1. wurtzite GaN with Li on 2.08% of the cation sites and Ti on 4.17% of the cation sites, stress-free, one quasi-random Ga45Ti2LiN48 cell: r2SCAN (remark: the same calculation in r2SCAN+rVV10 missed its lab check) ordinary component of the high-frequency dielectric tensor, E ⊥ c 5.52, ε<sub>∞</sub> parallel to c 5.71
2. wurtzite GaN with Y on 33.3% of the cation sites, (0001) film at -3% biaxial strain, one quasi-random Ga32Y16N48 cell: LDA (remark: the same calculation in r2SCAN+rVV10 missed its lab check) ordinary component of the high-frequency dielectric tensor, E ⊥ c 6.46, ε<sub>∞</sub> parallel to c 6.56
3. wurtzite AlN with B on 4.17% of the cation sites, (0001) film at -2% biaxial strain, one quasi-random Al46B2N48 cell: r2SCAN (remark: the same calculation in r2SCAN+rVV10 missed its lab check) ordinary component of the high-frequency dielectric tensor, E ⊥ c 4.17, ε<sub>∞</sub> parallel to c 4.41
4. wurtzite GaN with Lu on 33.3% of the cation sites, (0001) film at +1% biaxial strain, one quasi-random Ga32Lu16N48 cell: r2SCAN (remark: the same calculation in r2SCAN+rVV10 missed its lab check) ordinary component of the high-frequency dielectric tensor, E ⊥ c 5.83, ε<sub>∞</sub> parallel to c 5.95
5. wurtzite AlN with Zn on 16.7% of the cation sites and Ti on 16.7% of the cation sites, stress-free, one quasi-random Al32Zn8Ti8N48 cell: PBEsol (remark: the same calculation in r2SCAN+rVV10 missed its lab check) ordinary component of the high-frequency dielectric tensor, E ⊥ c 5.79, ε<sub>∞</sub> parallel to c 6.18
6. wurtzite Zn<sub>0.67</sub>Mg<sub>0.33</sub>O with gallium substituted on 12.5% of cation sites and a compensating cation-vacancy concentration of 6.25% of cation sites, cell and ions relaxed to zero stress, single Zn<sub>23</sub>Mg<sub>16</sub>Ga<sub>6</sub>O<sub>48</sub> SQS cell: PBEsol (remark: the same calculation in r2SCAN+rVV10 missed its lab check) ordinary component of the high-frequency dielectric tensor, E ⊥ c 3.89, ε<sub>∞</sub> parallel to c 3.97
7. wurtzite GaN with Sc on 33.3% of the cation sites, with the dopants filling whole columns along c, stress-free, Ga32Sc16N48 cell: HSE06 (remark: the same calculation in r2SCAN+rVV10 missed its lab check) ordinary component of the high-frequency dielectric tensor, E ⊥ c 5.38, ε<sub>∞</sub> parallel to c 5.44
8. wurtzite GaN with In on 50% of the cation sites, stress-free, one quasi-random Ga24In24N48 cell: PBEsol (remark: the same calculation in r2SCAN+rVV10 missed its lab check; the gap is narrow, which makes responses unsure) ordinary component of the high-frequency dielectric tensor, E ⊥ c 7.72, ε<sub>∞</sub> parallel to c 7.93
9. wurtzite AlN with B on 25% of the cation sites, stress-free, one quasi-random Al36B12N48 cell: r2SCAN+rVV10 (remark: this method missed its lab check) ordinary component of the high-frequency dielectric tensor, E ⊥ c 4.38, ε<sub>∞</sub> parallel to c 4.58
10. wurtzite AlN with Mg on 16.7% of the cation sites and Hf on 16.7% of the cation sites, (0001) film at +2% biaxial strain, one quasi-random Al32Mg8Hf8N48 cell: PBEsol (remark: the same calculation in r2SCAN+rVV10 missed its lab check) ordinary component of the high-frequency dielectric tensor, E ⊥ c 5.24, ε<sub>∞</sub> parallel to c 5.59
11. w-GaN:Er with Er at 16.7% of cation sites, cell and ions relaxed to zero stress, single Ga<sub>40</sub>Er<sub>8</sub>N<sub>48</sub> SQS cell: r2SCAN+rVV10 (remark: this method missed its lab check) ordinary component of the high-frequency dielectric tensor, E ⊥ c 5.72, ε<sub>∞</sub> parallel to c 5.84
12. wurtzite AlN with Mg on 16.7% of the cation sites and Si on 16.7% of the cation sites, (0001) film at 0% biaxial strain, one quasi-random Al32Mg8Si8N48 cell: PBEsol (remark: the same calculation in r2SCAN+rVV10 missed its lab check) ordinary component of the high-frequency dielectric tensor, E ⊥ c 4.60, ε<sub>∞</sub> parallel to c 4.83
13. wurtzite AlN with Y on 8.33% of the cation sites, (0001) film at -1% biaxial strain, one quasi-random Al44Y4N48 cell: PBEsol (remark: the same calculation in r2SCAN+rVV10 missed its lab check) ordinary component of the high-frequency dielectric tensor, E ⊥ c 4.83, ε<sub>∞</sub> parallel to c 5.05
14. layer-ordered wurtzite AlN with Sc on 50% of cation sites, filling one basal plane after the next adjacent one, Al<sub>24</sub>Sc<sub>24</sub>N<sub>48</sub> supercell, cell shape and volume relaxed to zero stress: LDA (remark: the same calculation in r2SCAN+rVV10 missed its lab check) ordinary component of the high-frequency dielectric tensor, E ⊥ c 5.86, ε<sub>∞</sub> parallel to c 5.85
15. wurtzite AlN with hafnium substituted on 6.25% of cation sites and a compensating cation-vacancy concentration of 2.08% of cation sites, (0001) film, equibiaxial strain +2%, one SQS realization, cell contents Al<sub>44</sub>Hf<sub>3</sub>N<sub>48</sub>: PBEsol (remark: the same calculation in r2SCAN+rVV10 missed its lab check) ordinary component of the high-frequency dielectric tensor, E ⊥ c 4.82, ε<sub>∞</sub> parallel to c 5.06
16. w-Al<sub>0.67</sub>Sc<sub>0.33</sub>N:Ga with Ga at 50% of cation sites, cell and ions relaxed to zero stress, single Ga<sub>24</sub>Sc<sub>16</sub>Al<sub>8</sub>N<sub>48</sub> SQS cell: r2SCAN+rVV10 (remark: this method missed its lab check) ordinary component of the high-frequency dielectric tensor, E ⊥ c 5.54, ε<sub>∞</sub> parallel to c 5.74
17. wurtzite Zn<sub>0.67</sub>Mg<sub>0.33</sub>O with titanium substituted on 2.08% of cation sites and a compensating cation-vacancy concentration of 2.08% of cation sites, cell and ions relaxed to zero stress, single Zn<sub>30</sub>Mg<sub>16</sub>TiO<sub>48</sub> SQS cell: r2SCAN (remark: the same calculation in r2SCAN+rVV10 missed its lab check) ordinary component of the high-frequency dielectric tensor, E ⊥ c 3.61, ε<sub>∞</sub> parallel to c 3.68
18. w-Al<sub>0.67</sub>Sc<sub>0.33</sub>N:Y with Y at 8.33% of cation sites, cell and ions relaxed to zero stress, single Al<sub>28</sub>Sc<sub>16</sub>Y<sub>4</sub>N<sub>48</sub> SQS cell: LDA (remark: the same calculation in r2SCAN+rVV10 missed its lab check) ordinary component of the high-frequency dielectric tensor, E ⊥ c 5.65, ε<sub>∞</sub> parallel to c 5.90
19. wurtzite GaN with Lu on 8.33% of the cation sites, (0001) film at -1% biaxial strain, one quasi-random Ga44Lu4N48 cell: PBEsol (remark: the same calculation in r2SCAN+rVV10 missed its lab check) ordinary component of the high-frequency dielectric tensor, E ⊥ c 5.93, ε<sub>∞</sub> parallel to c 6.18
20. w-ZnO:Sr with Sr at 4.17% of cation sites, cell and ions relaxed to zero stress, single Zn<sub>46</sub>Sr<sub>2</sub>O<sub>48</sub> SQS cell: r2SCAN+rVV10 (remark: this method missed its lab check) ordinary component of the high-frequency dielectric tensor, E ⊥ c 4.33, ε<sub>∞</sub> parallel to c 4.38
21. w-ZnO:Mg with Mg at 16.7% of cation sites, (0001) film, equibiaxial strain -1%, one SQS realization, cell contents Zn<sub>40</sub>Mg<sub>8</sub>O<sub>48</sub>: r2SCAN+rVV10 (remark: this method missed its lab check) ordinary component of the high-frequency dielectric tensor, E ⊥ c 3.95, ε<sub>∞</sub> parallel to c 4.06
22. w-GaN:In with In at 16.7% of cation sites, (0001) film, equibiaxial strain -1%, one SQS realization, cell contents Ga<sub>40</sub>In<sub>8</sub>N<sub>48</sub>: PBEsol (remark: the same calculation in r2SCAN+rVV10 missed its lab check) ordinary component of the high-frequency dielectric tensor, E ⊥ c 6.19, ε<sub>∞</sub> parallel to c 6.48
23. wurtzite Al0.75Sc0.25N with Be on 2.08% of the cation sites and O on 2.08% of the anion sites, stress-free, one quasi-random Al35Sc12BeN47O cell: r2SCAN+rVV10 (remark: this method missed its lab check) ordinary component of the high-frequency dielectric tensor, E ⊥ c 4.75, ε<sub>∞</sub> parallel to c 4.98
24. w-Al<sub>0.67</sub>Sc<sub>0.33</sub>N:B with B at 4.17% of cation sites, cell and ions relaxed to zero stress, single Al<sub>30</sub>Sc<sub>16</sub>B<sub>2</sub>N<sub>48</sub> SQS cell: r2SCAN+rVV10 (remark: this method missed its lab check) ordinary component of the high-frequency dielectric tensor, E ⊥ c 5.05, ε<sub>∞</sub> parallel to c 5.30